DFT results

* tetragonal Ca₂PtAu₃Al₄ (P4̄m2, tetragonal): r²SCAN second-order elastic constant C11 127 GPa, second-order elastic constant C12 52.8 GPa, second-order elastic constant C13 89.1 GPa, second-order elastic constant C33 126 GPa, second-order elastic constant C44 32.0 GPa, second-order elastic constant C66 20.9 GPa
* hexagonal Sm₇Rh₃ (P6₃mc, hexagonal): r²SCAN second-order elastic constant C11 88.8 GPa, second-order elastic constant C12 44.4 GPa, second-order elastic constant C13 35.6 GPa, second-order elastic constant C33 74.0 GPa, second-order elastic constant C44 16.4 GPa
* trigonal Y₃SbTe₂ (P3̄m1, trigonal): r2SCAN+rVV10 second-order elastic constant C11 111 GPa, second-order elastic constant C12 35.9 GPa, second-order elastic constant C13 54.1 GPa, second-order elastic constant C33 91.4 GPa, second-order elastic constant C44 56.0 GPa, second-order elastic constant C14 26.7 GPa
* monoclinic Cu₈Zn₂Ga (C2/m, monoclinic): r²SCAN second-order elastic constant C44 84.1 GPa, second-order elastic constant C55 24.5 GPa, second-order elastic constant C66 84.9 GPa, second-order elastic constant C15 -24.3 GPa, second-order elastic constant C25 1.5 GPa, second-order elastic constant C35 22.9 GPa
* orthorhombic CaZnHf₂N₄ (Cmcm, orthorhombic): r²SCAN second-order elastic constant C11 419 GPa, second-order elastic constant C12 70.2 GPa, second-order elastic constant C13 75.1 GPa, second-order elastic constant C22 351 GPa, second-order elastic constant C23 84.5 GPa, second-order elastic constant C33 319 GPa
* NaHf2VF11 (C2/m): r2SCAN+U second-order elastic constant C46 -7.6 GPa
* triclinic C₁₇H₁₄CuN₃S (P1̄, triclinic): r2SCAN+rVV10 second-order elastic constant C24 2.8 GPa, second-order elastic constant C25 -0.5 GPa, second-order elastic constant C26 1.4 GPa, second-order elastic constant C34 -0.3 GPa, second-order elastic constant C35 -3.3 GPa, second-order elastic constant C36 0.7 GPa
* C8H8K2O8Zn (C2/c): r2SCAN+rVV10 second-order elastic constant C11 49.0 GPa, second-order elastic constant C12 25.0 GPa, second-order elastic constant C13 26.9 GPa, second-order elastic constant C22 29.4 GPa, second-order elastic constant C23 20.9 GPa, second-order elastic constant C33 58.6 GPa
* orthorhombic TlI: r2SCAN+rVV10 second-order elastic constant C44 7.2 GPa, second-order elastic constant C55 21.7 GPa, second-order elastic constant C66 4.9 GPa
* rhombohedral LiTaO₃ (R3m, rhombohedral): r²SCAN second-order elastic constant C11 288 GPa, second-order elastic constant C12 141 GPa, second-order elastic constant C13 112 GPa, second-order elastic constant C33 246 GPa, second-order elastic constant C44 35.7 GPa, second-order elastic constant C14 8.0 GPa
* t-HfO₂: r²SCAN second-order elastic constant C11 395 GPa, second-order elastic constant C12 246 GPa, second-order elastic constant C13 70.5 GPa, second-order elastic constant C33 315 GPa, second-order elastic constant C44 17.5 GPa, second-order elastic constant C66 184 GPa
* BaCuSn (C2/m): r²SCAN second-order elastic constant C44 17.8 GPa, second-order elastic constant C55 8.2 GPa, second-order elastic constant C66 17.6 GPa, second-order elastic constant C15 2.9 GPa, second-order elastic constant C25 2.0 GPa, second-order elastic constant C35 -1.5 GPa
* monoclinic In₂Sn₂Se₅ (C2/m, monoclinic): r2SCAN+rVV10 second-order elastic constant C11 26.6 GPa, second-order elastic constant C12 16.9 GPa, second-order elastic constant C13 16.0 GPa, second-order elastic constant C22 62.8 GPa, second-order elastic constant C23 32.3 GPa, second-order elastic constant C33 82.0 GPa
* Bi(SeO3)Cl (P212121): r²SCAN second-order elastic constant C11 22.8 GPa, second-order elastic constant C12 11.8 GPa, second-order elastic constant C13 20.0 GPa, second-order elastic constant C22 67.8 GPa, second-order elastic constant C23 17.1 GPa, second-order elastic constant C33 49.6 GPa
* rhombohedral Sc₈CP₃Se₄ (R3̄m, rhombohedral): r²SCAN second-order elastic constant C11 193 GPa, second-order elastic constant C12 49.4 GPa, second-order elastic constant C13 58.6 GPa, second-order elastic constant C33 178 GPa, second-order elastic constant C44 75.5 GPa, second-order elastic constant C14 -14.1 GPa
* triclinic C₁₆H₁₈N₂O (P1̄, triclinic): r2SCAN+rVV10 second-order elastic constant C44 4.1 GPa, second-order elastic constant C55 3.2 GPa, second-order elastic constant C66 6.2 GPa, second-order elastic constant C14 0.1 GPa, second-order elastic constant C15 1.7 GPa, second-order elastic constant C16 -2.1 GPa
* monoclinic La₃Co₇B₂ (C2/m, monoclinic): r²SCAN second-order elastic constant C44 30.1 GPa, second-order elastic constant C55 39.7 GPa, second-order elastic constant C66 47.7 GPa, second-order elastic constant C15 2.4 GPa, second-order elastic constant C25 12.9 GPa, second-order elastic constant C35 6.7 GPa
* monoclinic Y₂AuSn (P2₁/m, monoclinic): r²SCAN second-order elastic constant C44 57.5 GPa, second-order elastic constant C55 26.0 GPa, second-order elastic constant C66 49.8 GPa, second-order elastic constant C15 7.7 GPa, second-order elastic constant C25 -6.0 GPa, second-order elastic constant C35 4.3 GPa
* triclinic Au₂SeBr₃ (P1̄, triclinic): r2SCAN+rVV10 second-order elastic constant C44 7.5 GPa, second-order elastic constant C55 11.5 GPa, second-order elastic constant C66 14.5 GPa, second-order elastic constant C14 -1.5 GPa, second-order elastic constant C15 4.5 GPa, second-order elastic constant C16 -10.5 GPa
* monoclinic Gd(HF)(BF₄)₂F (P2₁/m, monoclinic): r²SCAN second-order elastic constant C44 32.8 GPa, second-order elastic constant C55 34.9 GPa, second-order elastic constant C66 22.5 GPa, second-order elastic constant C15 -2.9 GPa, second-order elastic constant C25 5.7 GPa, second-order elastic constant C35 -4.9 GPa
* orthorhombic Bi₂CoSbO₈ (Cmmm, orthorhombic): r2SCAN+U second-order elastic constant C44 50.5 GPa, second-order elastic constant C55 86.2 GPa, second-order elastic constant C66 32.2 GPa
* monoclinic La₂RhZn₂ (C2/m, monoclinic): r²SCAN second-order elastic constant C46 -1.6 GPa
* Rb4Mg3H10 (Cmce): r²SCAN second-order elastic constant C11 48.6 GPa, second-order elastic constant C12 10.7 GPa, second-order elastic constant C13 8.7 GPa, second-order elastic constant C22 42.5 GPa, second-order elastic constant C23 13.3 GPa, second-order elastic constant C33 44.3 GPa
* Ti2Ga (Cmcm): r²SCAN second-order elastic constant C11 156 GPa, second-order elastic constant C12 83.7 GPa, second-order elastic constant C13 95.5 GPa, second-order elastic constant C22 211 GPa, second-order elastic constant C23 47.8 GPa, second-order elastic constant C33 206 GPa
* Ti4Te5S (C2/m): r²SCAN second-order elastic constant C46 -3.1 GPa
* orthorhombic ZrTi₂Al (Cmcm, orthorhombic): r²SCAN second-order elastic constant C44 61.9 GPa, second-order elastic constant C55 62.4 GPa, second-order elastic constant C66 55.2 GPa
* Ni5AlSb (P4/mmm): r²SCAN second-order elastic constant C11 216 GPa, second-order elastic constant C12 122 GPa, second-order elastic constant C13 156 GPa, second-order elastic constant C33 235 GPa, second-order elastic constant C44 104 GPa, second-order elastic constant C66 97.5 GPa
* tetragonal ZrPtGa₅ (P4/mmm, tetragonal): r²SCAN second-order elastic constant C11 176 GPa, second-order elastic constant C12 68.3 GPa, second-order elastic constant C13 87.1 GPa, second-order elastic constant C33 191 GPa, second-order elastic constant C44 32.8 GPa, second-order elastic constant C66 32.4 GPa
* rhombohedral In₂Ti₅N₃ (R3̄m, rhombohedral): r²SCAN second-order elastic constant C11 308 GPa, second-order elastic constant C12 70.7 GPa, second-order elastic constant C13 112 GPa, second-order elastic constant C33 288 GPa, second-order elastic constant C44 110 GPa, second-order elastic constant C14 -2.5 GPa
* AgAu6Bi (P4/mmm): r²SCAN second-order elastic constant C11 135 GPa, second-order elastic constant C12 110 GPa, second-order elastic constant C13 119 GPa, second-order elastic constant C33 127 GPa, second-order elastic constant C44 12.8 GPa, second-order elastic constant C66 15.5 GPa
* orthorhombic AgPd₂F₁₁ (Ibam, orthorhombic): r2SCAN+rVV10 (remark: elastically unstable) second-order elastic constant C11 85.6 GPa, second-order elastic constant C12 19.0 GPa, second-order elastic constant C13 34.0 GPa, second-order elastic constant C22 25.3 GPa, second-order elastic constant C23 3.7 GPa, second-order elastic constant C33 53.3 GPa
* tetragonal La₂Be₂GeO₇ (P4̄2₁m, tetragonal): r²SCAN second-order elastic constant C11 263 GPa, second-order elastic constant C12 113 GPa, second-order elastic constant C13 96.1 GPa, second-order elastic constant C33 235 GPa, second-order elastic constant C44 70.9 GPa, second-order elastic constant C66 84.7 GPa